DFT results

| Compound | System | Functional | Remark | Result |
|---|---|---|---|---|
| a free-standing (110) film of 6 cation layers cut from rutile (P42/mnm) TiO2 | 2×1 cell, bare, doped with 1 Be for Ti and 1 O vacancy per 38 Å² cell, dopants in the second cation layer | r2SCAN+rVV10 | not checked against measurements | mean change on doping in the bond vectors of cation layer 1 (counted from the face near the dopants) 0.07 Å; mean change on doping in the bond vectors of cation layer 2 (counted from the face near the dopants) 0.65 Å; mean change on doping in the bond vectors of cation layer 3 (counted from the face near the dopants) 0.04 Å; mean change on doping in the bond vectors of cation layer 4 (counted from the face near the dopants) 0.01 Å; mean change on doping in the bond vectors of cation layer 5 (counted from the face near the dopants) 0.01 Å; mean change on doping in the bond vectors of cation layer 6 (counted from the face near the dopants) 0.00 Å |
| a free-standing (001) film of 6 cation layers cut from monoclinic (P21/c) Hf0.5Zr0.5O2 | Hf and Zr in alternate planes, 2×1 cell, bare, doped with 1 Y for Hf and 1 interstitial H per 53 Å² cell, dopants in the second cation layer at the face with the lower vacuum level before doping | r2SCAN+rVV10 | not checked against measurements; includes a move of the H to the surface | mean change on doping in the bond vectors of cation layer 1 (counted from the face with the higher vacuum level before doping) 0.01 Å; mean change on doping in the bond vectors of cation layer 2 (counted from the face with the higher vacuum level before doping) 0.01 Å; mean change on doping in the bond vectors of cation layer 3 (counted from the face with the higher vacuum level before doping) 0.02 Å; mean change on doping in the bond vectors of cation layer 4 (counted from the face with the higher vacuum level before doping) 0.06 Å; mean change on doping in the bond vectors of cation layer 5 (counted from the face with the higher vacuum level before doping) 0.13 Å; mean change on doping in the bond vectors of cation layer 6 (counted from the face with the higher vacuum level before doping) 0.18 Å |
| unsupported 6-cation-layer (001) slab cleaved from ferroelectric o-Hf0.5Zr0.5O2 (Pca21) | polar axis c, Hf and Zr in alternate planes, 1×2 cell, with 2 × (OH⁻ added on the positive face and H⁺ added on the negative face), doped with 1 La for Hf and 1 interstitial H per 53 Å² cell, dopants in the outermost cation layer at the polarization's negative face | r2SCAN+rVV10 | not checked against measurements | mean change on doping in the bond vectors of cation layer 1 (counted from the polarization's positive face) 0.00 Å; mean change on doping in the bond vectors of cation layer 2 (counted from the polarization's positive face) 0.01 Å; mean change on doping in the bond vectors of cation layer 3 (counted from the polarization's positive face) 0.02 Å; mean change on doping in the bond vectors of cation layer 4 (counted from the polarization's positive face) 0.05 Å; mean change on doping in the bond vectors of cation layer 5 (counted from the polarization's positive face) 0.17 Å; mean change on doping in the bond vectors of cation layer 6 (counted from the polarization's positive face) 0.31 Å |